Simulation summary

## intermetallic CaLa4Ga5 (space group P4/mmm)
r2SCAN results
Ga 4p PDOS per atom integrated over occupied states: 2.0
mean energy of the filled gallium 4p states measured from the Fermi level: -1.46 eV

## intermetallic CrFe5 (space group C2/m)
r2SCAN results
chromium electric field gradient (Vzz): 1.61 ×10²¹ V/m²
Cr-site field-gradient asymmetry parameter: 0.55
abs(CQ) for Cr: 5.82 MHz
highest Cr NQR frequency: 3.06 MHz

## strontium copper arsenide (SrCu6As4) (space group I4/mmm)
r2SCAN results
unscreened Drude plasma energy: 4.24 eV
lowest unscreened intraband plasma energy over electric-field directions: 3.85 eV
first (lowest) plasmon energy: 15.13 eV
plasmonic quality factor −ε1/ε2 at 633 nm: 0.04
total solar absorptance of an opaque surface: 49 %
visible light transmission (VLT) through a 10 nm film: 47 %

## barium strontium tungsten oxide (Ba2SrWO6) (space group R-3)
r2SCAN results
⟨q_Bader⟩(Ba): 1.60 e
⟨q_Bader⟩(Sr): 1.59 e
⟨q_Bader⟩(W): 3.14 e
⟨q_Bader⟩(O): -1.32 e

## Ce3SiN5 (space group I4/mcm)
r2SCAN results
cerium 5d density of states at the Fermi energy per eV per cerium atom: 0.054
cerium 4f density of states at the Fermi energy per eV per cerium atom: 1.24
silicon 3p density of states at the Fermi energy per eV per silicon atom: 0.004
nitrogen 2p density of states at the Fermi energy per eV per nitrogen atom: 0.007

## GeTaS3 (space group Pnma)
r2SCAN+rVV10 results
DOS at the Fermi level: 0.31 per eV per atom

## Ba2GeSe2S2 (space group P21/m)
r2SCAN+rVV10 results
formation energy per atom: -1.65 eV/atom

## lanthanum bismuth antimonide (La5BiSb4) (space group R-3m)
r2SCAN+rVV10 results
ρλ product along the least favorable axis: 208 ×10⁻¹⁶ Ω m²

## C15H26O3S (space group P1)
r2SCAN+rVV10 results
me* at 5° from b: 1.4 m_e
mn* at 6° to the bc-plane normal: 21 m_e

## intermetallic Ni5ZnGa4 (space group P4/mmm)
r2SCAN results
R(450 nm): 41 %
R(550 nm): 42 %
R(633 nm): 45 %
R(650 nm): 47 %

## intermetallic Nb5VIr2 (space group P-4m2)
r2SCAN results
⟨q_Bader⟩(Nb): 0.76 e
⟨q_Bader⟩(V): 0.78 e
⟨q_Bader⟩(Ir): -2.29 e

## rubidium copper tantalum selenide (RbCu2TaSe4) (space group Ama2)
r2SCAN+rVV10 results
occupied Se 4p band center relative to the valence band maximum: -2.94 eV

## La2ONCl (space group C2/m)
r2SCAN results
electron effective mass m*: 1.60 m_e

## RbNpO2(NO3)3 (space group R-3c)
r2SCAN+U results
⟨q_Bader⟩(Rb): 0.93 e
⟨q_Bader⟩(Np): 2.89 e
⟨q_Bader⟩(N): 0.89 e
⟨q_Bader⟩(O): -0.59 e

## intermetallic Sc4Cu2In5 (space group P2/m)
r2SCAN results
elastic constant C44: 58.8 GPa
elastic constant C55: 37.1 GPa
elastic constant C66: 64.6 GPa
elastic constant C15: -12.7 GPa
elastic constant C25: 1.4 GPa
elastic constant C35: 4.3 GPa

## magnesium chromium rhodium boride (Mg2CrRh5B2) (space group P4/mbm)
r2SCAN results
chromium 3d density of states at the Fermi energy per eV per chromium atom: 0.52
rhodium 4d density of states at the Fermi energy per eV per rhodium atom: 0.29
boron 2p density of states at the Fermi energy per eV per boron atom: 0.11

## CoSc2SnO6 (space group R3)
r2SCAN+U results
magnitude of the Co spin magnetic moment with spin-orbit coupling: 2.60 μ_B

## gallium chromium iridium oxide (GaCrIrO6) (space group P4_2nm)
r2SCAN+U results
first-neighbor distance r(Ir–O): 1.91 Å
first-neighbor distance r(Cr–O): 1.92 Å
first-neighbor distance r(Ga–O): 1.95 Å

## intermetallic Mg3TiPt2 (space group Fd-3m)
r2SCAN results
L* value: 82
CIELAB a* (+ red, − green): -2
b* (CIELAB color): 2
chroma (C*ab): 3

## intermetallic Ni3Rh2 (space group Immm)
r2SCAN results
real part ε1 of the complex permittivity for 633 nm light: -17
Im(ε) at 633 nm: 31

## Ba2Ag6ZnGa (space group R-3m)
r2SCAN results
V/N: 24.9 Å^3/atom

## Bi2NiInO6 (space group Pc)
r2SCAN+U results
nickel electric field gradient (Vzz): -1.99 ×10²¹ V/m²
Ni-site field-gradient asymmetry parameter: 0.84
abs(CQ) for Ni: 7.79 MHz
highest Ni NQR frequency: 4.33 MHz
indium electric field gradient (Vzz): -4.93 ×10²¹ V/m²
In-site field-gradient asymmetry parameter: 0.54

## Ni2P3O10 (space group P2_1/m)
r2SCAN+U shifted to the HSE06 gap results
static refractive index n(0): 2.28
optical permittivity ε_opt: 5.19
refractive index at a wavelength of 589 nm: 1.33
long-wavelength birefringence: 0.759
birefringence (λ = 589 nm): 0.764
direct absorption edge (α = 1 μm⁻¹): 1.21 eV

## intermetallic ScHfAu2Ga2 (space group P-6m2)
r2SCAN results
ρλ product along the least favorable axis: 21.7 ×10⁻¹⁶ Ω m²

## KCa12Si4O18(SO4)2F (space group R-3m)
r2SCAN results
modulus of rigidity: 49.3 GPa
tensile modulus: 126 GPa
Poisson's ratio: 0.27
crystallographic density Dx: 3.08 g/cm3
bulk modulus under hydrostatic loading: 91.0 GPa
universal elastic anisotropy index: 0.15
measured: density 2.92 g/cm³ (nabimusaite, trigonal, directly measured)

## rubidium potassium copper phosphide (RbK2Cu3P2) (space group R-3m)
r2SCAN results
V/N: 23.7 Å^3/atom

## Ni5Cu2Ga2 (space group C2/m)
r2SCAN results
⟨q_Bader⟩(Ni): -0.13 e
⟨q_Bader⟩(Cu): -0.03 e
⟨q_Bader⟩(Ga): 0.36 e

## calcium titanium fluoride (CaTiF6) (space group R-3)
r2SCAN results
first-neighbor distance r(Ti–F): 1.87 Å
first-neighbor distance r(Ca–F): 2.25 Å

## intermetallic Pd5Pt5In2 (space group C2/m)
r2SCAN results
first-neighbor distance r(Pd–Pt): 2.78 Å
first-neighbor distance r(Pt–Pt): 2.79 Å
first-neighbor distance r(Pd–In): 2.80 Å

## Sc2RuZn3 (space group R-3m), 99Ru Mössbauer spectrum
r2SCAN results
Ru isomer shift relative to Ru metal: -0.24 mm/s
ruthenium nuclear quadrupole coupling e²Qq: 0.00 mm/s
ruthenium electric field gradient (Vzz): -0.037 ×10²¹ V/m²
Ru-site field-gradient asymmetry parameter: 0.00

## lead magnesium osmium oxide (PbMgOsO6) (space group P312)
r2SCAN results
bandgap calculated with spin–orbit coupling (SOC): 0.00 eV

## Al2O3 (space group Pbcn)
r2SCAN results
formation energy per atom: -3.21 eV/atom
measured: Al2O3 (α, R-3c): formation enthalpy -1675.7 kJ/mol